DFT results

formula  symmetry  case  experiment  theory  remark  result
CoAuCu₄Sn₆  No. 12  (100) face, film 12.5 angstroms in thickness  -  DFT-PBEsol  -  N(E) within ~0.2 eV of EF 0.567 states/eV per atom
HfZrSi₂C₄  No. 156  -  -  DFT-r2SCAN  -  optical transition energy (median) 4.150 eV
Pb2SeO4F2  C2/c  -  -  r²SCAN+rVV10  -  volume per atom 15 Å^3/atom
NaScS2  R-3m  (11-20) surface, 5.6 Å film  -  r²SCAN+rVV10  -  E_vac − E_VBM 4.9 eV
VRh3  P63/mmc  neutral Rh vacancy, 24-atom cell, V-rich  -  DFT-PBEsol  -  formation energy E_f 2.2 eV
TaRuRhNi  No. 47  silver substitutional on ruthenium, 1 out of 8  -  DFT-PBEsol  -  N(E) within ~0.4 eV of EF 0.758 states/eV per atom
Ca₂LaNbO₆  No. 146  phosphorus substitutional on oxygen (next to 2 Ca, 1 La and 1 Nb), 1 out of 18  -  rev-vdW-DF2  -  net μ_spin per cell 1 Bohr magnetons; largest on-site spin moment 0.304 Bohr magnetons
Mg₂Ag₃In  No. 65  -  -  PET-OMAD-S (machine-learned potential)  -  enthalpy of formation -0.2 eV/atom
HfZrV₂C₃N  No. 10  -  -  HISS+SOC  -  calculated bandgap 0.0 eV
CrRu₂Sn  No. 166  aluminum substitutional on tin, 1 out of 8  -  DFT-r2SCAN  -  lattice constant a 4.359 Å; unit-cell edge length c 10.66 Å; average bond length at the dopant site (8 nearest neighbors) 2.611 Å; ΔV/V (per-atom volumes) -1.308 %
KTaO₃  No. 148  neutral potassium vacancy, relative to the pure elements, supercell of 40 atoms  -  N12  -  formation energy E_f 4.4 eV
InSiTe3  P-31m  S substituting for Te, 1 in 18  -  r²SCAN+D3(BJ)  -  lattice constant a 7.033 Å; unit-cell edge length c 7.210 Å; ⟨dNN⟩ at the dopant site 2.136 Å; ΔV/V (per-atom volumes) -1.452 %
MnOF₂  No. 14  (010) face, film 12.3 angstroms in thickness  -  DFT-HSE06  -  net magnetization 1.0 μB per atom
Hf₃Zr₂S₈Te₂  No. 8  2D sheet, 2L  -  HSE12  -  calculated bandgap 0.8 eV
RuO₂  No. 205  hafnium substitutional on ruthenium, 1 out of 8  -  DFT-PBEsol  -  N(E) within ~0.4 eV of EF 0.581 states/eV per atom
ε-Fe₅Al₈  -  germanium substitutional on aluminum (11-fold site), 1 out of 16  -  DFT-r2SCAN  -  substitution energy E_sub 0.9 eV
Ir3Co2  R-3m  (10-11) surface, 6.9 Å film  -  DFT-r2SCAN  -  net magnetization 1.0 μB per atom
Ba₂LaO₃  -  slab cut parallel to the (001) plane, about 12 Å thick, orientation given in the ordered crystal's axes, with strontium in place of the outermost barium  -  DFT-HSE06  -  calculated bandgap 0.0 eV
La₂Ni₃AlGe₄  No. 21  -  -  DFT-PBEsol  -  N(E) within ~0.4 eV of EF 0.428 states/eV per atom
Ca₃VN₃  No. 63  lead substitutional on vanadium, 1 out of 4  -  PET-OMat-S (machine-learned potential)  -  substitution energy E_sub 4.2 eV
PdBr₂  No. 136  selenium substitutional on bromine, Se doping level: 12.5%  -  DFT-HSE06  -  N(E) within ~0.4 eV of EF 0.316 states/eV per atom
K₂NaCrF₆  No. 225  -  a = 8.266 Å (elpasolite, X-ray diffraction)  DFT-r2SCAN  -  lattice constant a 8.234 Å
TiTaSi  No. 129  -  -  PET-MAD-S 1.6 (machine-learned potential)  -  elastic constant C44 79.48 GPa; Poisson's ratio (Hill) 0.301
CrBr₂  No. 136  (001) face, film 5.6 angstroms in thickness  -  HISS  -  EA 4.9 eV
Co5Pd3  I4/mmm  -  -  DFT (LDA)  -  N(E) within ~0.4 eV of EF 1.224 states/eV per atom; spin polarization near the Fermi level -64.13 %; largest on-site spin moment 1.755 Bohr magnetons
Ti₂TaNbO₈  No. 71  (001) face, film 10.1 angstroms in thickness  -  DFT-HSE06  -  N(E) within ~0.2 eV of EF 0.072 states/eV per atom; spin polarization near the Fermi level 57.32 %; largest on-site spin moment 0.653 Bohr magnetons
Li2Ba2ZrS5  C2/m  (010) surface, 8.0 Å film  -  DFT-r2SCAN  -  E_vac − E_VBM 5.0 eV
Ti₂RhNiSb₂  No. 160  (11-20) face, film 8.4 angstroms in thickness  -  DFT-r2SCAN  -  EA 4.2 eV
Ta₈Cr  No. 139  -  -  DFT-PBEsol  without LO-TO splitting  highest Γ-point phonon frequency 196 cm-1
CaLa₃Se₄  No. 221  neutral lanthanum antisite on the calcium site, 32 atoms per supercell  -  r²SCAN+D3(BJ)-ATM  -  N(E) within ~0.4 eV of EF 0.529 states/eV per atom
Hf₄AlP  No. 97  (100) face, film 6.5 angstroms in thickness  -  DFT (LDA)  -  N(E) within ~0.2 eV of EF 0.748 states/eV per atom
Sr₃Lu₂O₅Te  No. 123  -  -  DFT-HSE06  -  volume per atom 19 Å^3/atom